Computed values

At the r²SCAN with independent particles and HSE06's gap, at long wavelengths level, GaMgCa2N3 in Cm (gap: HSE06, wavelength: 589, thickness: 500) shows a n(0) (IPA) of 2.31 and a long-wavelength birefringence in the independent-particle approximation of 0.085.
According to r²SCAN with independent particles and G0W0's gap, at long wavelengths, SnCa3LiSb in Pmc21 (gap: G0W0, wavelength: 1064, thickness: 500) has a n(0) (IPA) of 3.32 and a long-wavelength birefringence in the independent-particle approximation of 0.021.
At the r²SCAN with independent particles and HSE06's gap, at long wavelengths level, HfBa2SbO6 in Cmmm (gap: HSE06, wavelength: 589, thickness: 500) shows a n(0) (IPA) of 2.17 and a long-wavelength birefringence in the independent-particle approximation of 0.124.
At the r²SCAN with independent particles and HSE06's gap, at long wavelengths level, Na4ZnPCl3 in P63/mmc (gap: HSE06, wavelength: 589, thickness: 500) shows a n(0) (IPA) of 1.98 and a long-wavelength birefringence in the independent-particle approximation of 0.287.
When CsF (Fm-3m) is measured, the refractive index is 1.506 (cubic, single crystal, at 300 nm, 298 K). According to r²SCAN with independent particles and HSE06's gap, at long wavelengths, rock-salt CsF in Fm-3m (gap: HSE06, wavelength: 589, thickness: 500) has a n(0) (IPA) of 1.52 and a long-wavelength birefringence in the independent-particle approximation of 0.000.
According to r²SCAN with independent particles and G0W0's gap, at long wavelengths, Sn8Ga5KO16 in I-4 (gap: G0W0, wavelength: 589, thickness: 500) has a n(0) (IPA) of 1.81 and a long-wavelength birefringence in the independent-particle approximation of 0.003.
According to PBEsol with independent particles and HSE06's gap, at long wavelengths, CaLuAgS3 in C2/m (gap: HSE06, wavelength: 589, thickness: 500) has a n(0) (IPA) of 2.65 and a long-wavelength birefringence in the independent-particle approximation of 0.051.
At the r²SCAN with independent particles and HSE06's gap, at long wavelengths level, CdCN2 in R-3m (gap: HSE06, wavelength: 589, thickness: 500) shows a n(0) (IPA) of 2.02 and a long-wavelength birefringence in the independent-particle approximation of 0.668.
According to r²SCAN with independent particles and r²SCAN's gap, at long wavelengths, Sc2(CN2)3 in C2/m (gap: own, wavelength: 589, thickness: 500) has a n(0) (IPA) of 2.16 and a long-wavelength birefringence in the independent-particle approximation of 0.895.
At the r²SCAN+rVV10 with independent particles and r²SCAN+rVV10's gap, at long wavelengths level, TlKTe3 in C2/c (gap: own, wavelength: 2000, thickness: 500) shows a n(0) (IPA) of 4.04 and a long-wavelength birefringence in the independent-particle approximation of 1.889.
At the PBEsol with independent particles and PBEsol's gap, at long wavelengths level, In2TeSe2 in I41md (gap: own, wavelength: 589, thickness: 500) shows a n(0) (IPA) of 2.80 and a long-wavelength birefringence in the independent-particle approximation of 0.013.
According to r²SCAN+rVV10 with independent particles and HSE06's gap, at long wavelengths, calcium hydride fluoride in Pnma (gap: HSE06, wavelength: 589, thickness: 500) has a n(0) (IPA) of 1.70 and a long-wavelength birefringence in the independent-particle approximation of 0.012.
At the r²SCAN with independent particles and r²SCAN's gap, at long wavelengths level, MgLi2GeS4 in I-4 (gap: own, wavelength: 589, thickness: 500) shows a n(0) (IPA) of 2.14 and a long-wavelength birefringence in the independent-particle approximation of 0.016.
According to r²SCAN with independent particles and r²SCAN's gap, at long wavelengths, TlAuC4N4 in C2/m (gap: own, wavelength: 589, thickness: 500) has a n(0) (IPA) of 1.81 and a long-wavelength birefringence in the independent-particle approximation of 0.321.
According to r²SCAN+rVV10 with independent particles and HSE06's gap, at long wavelengths, thallium bismuth sulfide in R3m (gap: HSE06, wavelength: 589, thickness: 500) has a n(0) (IPA) of 3.45 and a long-wavelength birefringence in the independent-particle approximation of 0.170.
According to r²SCAN with independent particles and HSE06's gap, at long wavelengths, BeMgSi2C3 in P63/mmc (gap: HSE06, wavelength: 589, thickness: 500) has a n(0) (IPA) of 2.62 and a long-wavelength birefringence in the independent-particle approximation of 0.337.